Relaxed structures from a DFT study of the reaction Co(iPr-dad)2* → Co(CH3CH(CH3)NCHCNCH(CH3)CH3)(iPr-dad)* + H* on Co/Si-terminated CoSi(100) precovered with 3.8 I per nm²

They can include metastable forms and reference structures, such as a clean host or a free molecule. Learned potentials proposed many of the starting structures, and made any amorphous part.

A slab (Co64I6Si64), relaxed in rev-vdW-DF2 with the first 64 atoms held:
134
Lattice="12.4992 0 0 0 12.4992 0 0 0 30" pbc="T T F"
Co 0 2.219 6
Co 6.25 2.219 6
Co 3.125 5.344 6
Co 9.374 5.344 6
Co 0 8.469 6
Co 6.25 8.469 6
Co 3.125 11.594 6
Co 9.374 11.594 6
Si 0.983 0 6.055
Si 7.232 0 6.055
Si 4.107 3.125 6.055
Si 10.357 3.125 6.055
Si 0.983 6.25 6.055
Si 7.232 6.25 6.055
Si 4.107 9.374 6.055
Si 10.357 9.374 6.055
Si 4.687 0.58 6.874
Si 10.937 0.58 6.874
Co 2.468 1.562 6.929
Co 8.718 1.562 6.929
Si 1.562 3.704 6.874
Si 7.812 3.704 6.874
Co 5.593 4.687 6.929
Co 11.842 4.687 6.929
Si 4.687 6.829 6.874
Si 10.937 6.829 6.874
Co 2.468 7.812 6.929
Co 8.718 7.812 6.929
Si 1.562 9.954 6.874
Si 7.812 9.954 6.874
Co 5.593 10.937 6.929
Co 11.842 10.937 6.929
Co 4.687 2.468 8.21
Co 10.937 2.468 8.21
Co 1.562 5.593 8.21
Co 7.812 5.593 8.21
Co 4.687 8.718 8.21
Co 10.937 8.718 8.21
Co 1.562 11.842 8.21
Co 7.812 11.842 8.21
Si 0.58 1.562 8.264
Si 6.829 1.562 8.264
Si 3.704 4.687 8.264
Si 9.954 4.687 8.264
Si 0.58 7.812 8.264
Si 6.829 7.812 8.264
Si 3.704 10.937 8.264
Si 9.954 10.937 8.264
Co 5.344 0 9.139
Co 11.594 0 9.139
Si 3.125 0.983 9.084
Si 9.374 0.983 9.084
Co 2.219 3.125 9.139
Co 8.469 3.125 9.139
Si 0 4.107 9.084
Si 6.25 4.107 9.084
Co 5.344 6.25 9.139
Co 11.594 6.25 9.139
Si 3.125 7.232 9.084
Si 9.374 7.232 9.084
Co 2.219 9.374 9.139
Co 8.469 9.374 9.139
Si 0 10.357 9.084
Si 6.25 10.357 9.084
Co 0.011 2.214 10.414
Co 6.261 2.213 10.42
Co 3.14 5.346 10.428
Co 9.385 5.344 10.428
Co 0.017 8.469 10.425
Co 6.271 8.472 10.416
Co 3.14 11.595 10.412
Co 9.39 11.595 10.424
Si 4.106 3.119 10.481
Si 10.356 3.117 10.488
Si 0.99 6.244 10.486
Si 7.238 6.245 10.486
Si 4.115 9.368 10.487
Si 10.367 9.372 10.491
Si 0.986 12.492 10.484
Si 7.239 12.497 10.48
Si 4.689 0.55 11.322
Si 10.95 0.56 11.318
Co 2.469 1.547 11.32
Co 8.732 1.544 11.34
Si 1.568 3.68 11.327
Si 7.822 3.686 11.328
Co 5.603 4.655 11.3
Co 11.847 4.654 11.303
Si 4.698 6.809 11.304
Si 10.949 6.812 11.305
Co 2.498 7.785 11.334
Co 8.739 7.798 11.325
Si 1.583 9.934 11.319
Si 7.823 9.931 11.33
Co 5.603 10.915 11.321
Co 11.87 10.906 11.343
Co 4.707 2.465 12.584
Co 10.969 2.493 12.601
Co 1.594 5.593 12.588
Co 7.838 5.618 12.606
Co 4.751 8.726 12.6
Co 11.006 8.733 12.614
Co 1.612 11.866 12.595
Co 7.847 11.851 12.583
Si 0.566 1.52 12.796
Si 6.82 1.505 12.793
Si 9.946 4.643 12.842
Si 0.606 7.772 12.811
Si 6.852 7.78 12.812
Si 3.706 10.895 12.794
Si 9.955 10.892 12.791
Si 3.715 4.635 12.855
Si 6.312 4.055 13.449
Co 5.333 6.18 13.406
Co 11.586 6.168 13.409
Si 3.208 0.916 13.539
Si 9.476 0.911 13.536
Co 2.217 2.996 13.492
Co 8.415 3.039 13.495
Si 0.071 4.056 13.505
Si 3.237 7.154 13.534
Si 9.488 7.162 13.471
Co 8.495 9.246 13.496
Co 2.229 9.279 13.458
Si 0.138 10.306 13.547
Si 6.355 10.298 13.536
Co 5.353 12.366 13.482
Co 11.578 12.41 13.456
I 4.511 0.2 15.873
I 8.695 1.993 15.876
I 1.316 3.411 15.866
I 2.553 8.391 15.878
I 7.658 9.6 15.888
I 11.866 11.469 15.863
